Computed values

| Crystal | Symmetry | Functional | Direct absorption onset at α = 1 μm⁻¹ [eV] | Computed energy difference ΔE (absorption onset minus band gap) [eV] | Direct absorption onset at α = 10 μm⁻¹ [eV] | Linear absorption coefficient (direct transitions, 589 nm) [per μm] | Theoretical maximum power conversion efficiency of a 0.5 μm thick solar cell from direct absorption [%] |
|---|---|---|---|---|---|---|---|
| RhInMgO4 | P4122 | r²SCAN shifted to the HSE06 gap | 3.86 | 0.58 | 4.30 | 0.00 | 0.4 |
| NaKSi2O5 | P21/c | r²SCAN shifted to the HSE06 gap | 6.75 | 0.34 | 8.35 | 0.00 | 0.0 |
| CdCa2BaCl8 | P2/m | r²SCAN+rVV10 shifted to the HSE06 gap | 5.69 | 0.15 | 6.18 | 0.00 | 0.0 |
| MnAs2O4 | P42/mbc | r²SCAN+U shifted to the HSE06 gap | 4.31 | 0.99 | 4.78 | 0.00 | 0.4 |
| In2PaTaO8 | Cmmm | r²SCAN shifted to the HSE06 gap | 4.71 | 0.13 | 5.26 | 0.00 | 0.0 |
| Cu7P12S9Cl7 | P63mc | r²SCAN shifted to the HSE06 gap | 2.96 | 0.27 | 3.30 | 0.00 | 4.5 |
| Mn2CaRb3F9 | P-3m1 | r²SCAN+U shifted to the HSE06 gap | 6.82 | 1.32 | 7.70 | 0.00 | 0.0 |
| ZnAgF3 | R-3c | r²SCAN shifted to the HSE06 gap | 4.41 | 0.67 | 6.55 | 0.00 | 0.0 |
| YIn(PO4)2 | I-4m2 | r²SCAN shifted to the HSE06 gap | 5.99 | 0.70 | 6.68 | 0.00 | 0.0 |
| AlCaNaF6 | P321 | r²SCAN shifted to the HSE06 gap | 9.85 | 0.27 | 10.32 | 0.00 | 0.0 |
| C12H4F4I2N2 | P-1 | r²SCAN+rVV10 shifted to the HSE06 gap | 3.30 | 0.09 | 4.59 | 0.00 | 2.0 |
| SrGe3Cl8 | Cm | r²SCAN+rVV10 shifted to the HSE06 gap | 3.29 | 0.03 | 3.31 | 0.00 | 2.3 |
| HgAg2Tl2F6 | C2/m | r²SCAN shifted to the HSE06 gap | 3.48 | 0.23 | 3.56 | 0.00 | 1.2 |
| K3Na(SeO3)2 | P-3m1 | r²SCAN shifted to the HSE06 gap | 5.76 | 0.20 | 5.85 | 0.00 | 0.0 |
| C4H7NO4 | C2/c | r²SCAN+rVV10 shifted to the HSE06 gap | 6.69 | 0.27 | 7.42 | 0.00 | 0.0 |
| C7H7BrO2 | P21 | r²SCAN+rVV10 shifted to the HSE06 gap | 5.85 | 0.07 | 5.85 | 0.00 | 0.0 |
| MnYKSe3 | Cmcm | r²SCAN+rVV10 shifted to the HSE06 gap | 3.13 | 0.26 | 3.28 | 0.00 | 3.1 |
| C16H28N10NiO10 | P-1 | r²SCAN+rVV10 shifted to the HSE06 gap | 5.55 | 0.58 | 6.17 | 0.00 | 0.0 |
| VSn3Ba4O12 | I4/mmm | r²SCAN+U shifted to the HSE06 gap | 4.22 | 1.37 | 4.38 | 0.00 | 0.0 |
| MoScAc2O6 | P21/c | r²SCAN+U shifted to the HSE06 gap | 3.29 | 0.51 | 3.54 | 0.00 | 2.3 |
| ZnPSeS2 | C2/m | r²SCAN+rVV10 shifted to the HSE06 gap | 3.35 | 0.56 | 3.87 | 0.00 | 1.9 |
| K2GeO6H6 | R-3 | r²SCAN shifted to the HSE06 gap | 6.40 | 0.14 | 7.52 | 0.00 | 0.0 |
| MgCrV(PO4)2F2 | P-1 | r²SCAN+U shifted to the HSE06 gap | 3.76 | 0.48 | 3.81 | 0.00 | 0.6 |
| CdCaCs2Br6 | P-3m1 | r²SCAN+rVV10 shifted to the HSE06 gap | 4.66 | 0.22 | 5.26 | 0.00 | 0.0 |